Simulation summary

## amorphous SiO2 (4.1 OH/nm²), etch step (*O)2Si(OH)2 + HF(g) → (*O)2SiF(OH) + H2O(g) (HF replacing OH), 1.45 nm² cell, Si site starting with 1.60, 1.63, 1.64 and 1.64 Å bonds to O
transition-state theory on r²SCAN+rVV10 results
remark: this method missed its lab check on barriers; one patch of a glass that a learned potential made; one site of one small amorphous model; the surface is metastable, as it has a lower form
log10(k/s⁻¹) from the adsorbed state at 25 °C: -3.8
log10(k/s⁻¹) from the adsorbed state at 250 °C: 3.0
log10(k/s⁻¹) from the adsorbed state at 600 °C: 6.6